Compound; Symmetry; Functional; Remark; Result
Sr3Ru4Ga4; I-43m; r2SCAN; metallic, and in good metals electrons carry most of the heat; "Pugh ratio (K/G) 2.10; speed of longitudinal sound waves 4.64 km s⁻¹; shear-wave speed cs 2.50 km s⁻¹; average sound velocity 2.79 km s⁻¹; θD 300 K; minimum lattice contribution to the thermal conductivity 0.70 W m⁻¹ K⁻¹"
Nb₃AuC₂; P6₃/mmc; r2SCAN; -; "shear modulus G 93.5 GPa; Young's modulus 246 GPa; Poisson's coefficient ν 0.32; crystal density 9.99 g/cm³; incompressibility K 226 GPa; universal anisotropy factor AU 0.23"
Ag2Mg2F7; Fd-3m; r2SCAN; -; "avg. Bader vol. (Ag) 16.4 Å3; avg. Bader vol. (Mg) 4.4 Å3; avg. Bader vol. (F) 13.4 Å3"
CsAgZrS3; P21/m; r²SCAN+rVV10; -; "EFG tensor eigenvalue Vzz for Cs -7.58 ×10²¹ V/m²; asymmetry parameter η of the Cs EFG tensor 0.95; Cs NQCC (absolute value) 0.628 MHz; Cs NQR frequency ν_NQR (highest line) 0.122 MHz; EFG tensor eigenvalue Vzz for Ag -0.85 ×10²¹ V/m²; asymmetry parameter η of the Ag EFG tensor 0.32"
CaInSn₂; P4/mmm; r2SCAN; -; "PDOS(EF) of calcium 3d orbitals per eV per atom of Ca 0.31; PDOS(EF) of indium 5s orbitals per eV per atom of In 0.10; PDOS(EF) of indium 5p orbitals per eV per atom of In 0.36; PDOS(EF) of tin 5s orbitals per eV per atom of Sn 0.075; PDOS(EF) of tin 5p orbitals per eV per atom of Sn 0.37"
LiTl(NO3)2; C2/c; r2SCAN; -; "EFG tensor eigenvalue Vzz for N -0.61 ×10²¹ V/m²; asymmetry parameter η of the N EFG tensor 0.69; N NQCC (absolute value) 0.299 MHz; N NQR frequency ν_NQR (highest line) 0.276 MHz"
RbAsSe2; C2/c; r²SCAN+rVV10; -; splitting of the top two valence bands 0.01 eV
Ba₃CrSn₂O₉; C2/m; r²SCAN+U; -; "electron effective mass along b 1.5 m0; electron effective mass along [001] 28 m0"
Mg5RuZn6; Cmmm; r2SCAN; -; "avg. Bader charge (Mg) 1.55 e; avg. Bader charge (Ru) -0.99 e; avg. Bader charge (Zn) -1.12 e"
YGaTe₂; R3̄m; r²SCAN+rVV10; -; "C11 68.0 GPa; C12 14.4 GPa; C13 23.5 GPa; C33 59.1 GPa; C44 38.1 GPa; C14 15.3 GPa"
Ba₈Te₄Se₃S; R3̄m; HSE06; -; calculated VBM–CBM gap 2.37 eV
SrNi2Ga2; I4/mmm; r2SCAN; -; "EFG tensor eigenvalue Vzz for Sr -4.96 ×10²¹ V/m²; asymmetry parameter η of the Sr EFG tensor 0.00; Sr NQCC (absolute value) 36.6 MHz; Sr NQR frequency ν_NQR (highest line) 6.10 MHz; EFG tensor eigenvalue Vzz for Ni -0.93 ×10²¹ V/m²; asymmetry parameter η of the Ni EFG tensor 0.00"